DFT results

Formula, Symmetry, Method, Magnetization M [μ_B/atom]
AgMgAuSiTe₄, #82, r2SCAN+rVV10, 0.00